First-principles data

pristine Si(001)(2×1), band of the Si-H stretch of SiH3 bonded to Si (the lower in wavenumber of 2 such; one mode per cell) at the reacting site after the step Si2H6(g) → Si2H5* + H* (at the two atoms of one dimer (bare Si and bare C)), supercell cross-section 2.4 nm² by r2SCAN+rVV10 (remark: the product may have lower forms) → ω_harm 2077 cm-1, anharmonic frequency (Morse estimate) 1986 cm-1, harmonic wavenumber after deuteration (H → D) 1491 cm-1
low quartz (SiO2), nearest-neighbor Hf(Si)–H(i) pair, charge -1, C1 symmetry, local vibrational mode: the 3rd highest of 4, in a phonon gap by PBEsol at r2SCAN's lattice (remark: its lab check passed, but had no case like this) → vibrational wavenumber in the harmonic approximation using a cell with 72 sites and a single k point 947 cm-1
hydroxylated monoclinic HfO2(-111), with 2.3 terminal OH and 2.3 bridging OH per nm², band of the Hf-O stretch of OH bonded to Hf (mixed with the torsion of OH bonded to Hf; one mode per cell) at the reacting site before the step O-H* + SiMe3(NMe2) → O-SiMe3* + HNMe2, 1.3 nm² cell by PBEsol (remark: such values missed their lab check in r2SCAN+rVV10) → ω_harm 508 cm-1
(0001) face of beta-Si3N4 carrying 6.0 NH2 sites and 6.0 NH sites per nm², band of the scissor of NH2 bonded to Si (3 modes per cell) at the reacting site after the step N-H* + Hf(MeCp)2Me(OMe) → N-Hf(MeCp)2(OMe)* + CH4, supercell cross-section 1.5 nm² by PBEsol (remark: such values missed their lab check in r2SCAN+rVV10; the product may have lower forms) → intensity-weighted ⟨ν̃_harm⟩ 1436 cm-1